compound	symmetry	system	method	result
ZrWSi	P-62m, hexagonal	-	OFR2	DOS within ~0.2 eV of EF 1.018 states/eV per atom
Pb2Si3	C2/m	on the lattice of Sn2Si3	DFT-r2SCAN	DOS within ~0.2 eV of EF 0.076 states/eV per atom
SrAuAs	P-6m2, hexagonal	with the lattice vectors of SrAuP	DFT-r2SCAN	DOS within ~0.2 eV of EF 0.254 states/eV per atom; average vF 4.171 10⁵ m/s
WMo₄C₅	P-6m2, hexagonal	-	DFT-HSE06	DOS within ~0.2 eV of EF 0.145 states/eV per atom
Ti3Cr2	R-3m	on the lattice of Ti3Mo2	DFT-HSE06	DOS within ~0.2 eV of EF 0.391 states/eV per atom
MgPtPdSn	F-43m	on the lattice of MgPtPdAl	DFT-r2SCAN	DOS within ~0.2 eV of EF 0.300 states/eV per atom; average vF 10.80 10⁵ m/s; direction-averaged Drude plasma frequency 8.042 eV; bulk resistivity × MFP, directional mean 8.471 10⁻¹⁶ Ω m²
W	P6/mmm, hexagonal	-	DFT (LDA)	DOS within ~0.2 eV of EF 1.283 states/eV per atom; average vF 3.815 10⁵ m/s
ScCuSn	P6₃mc, hexagonal	-	DFT (LDA)	DOS within ~0.2 eV of EF 0.203 states/eV per atom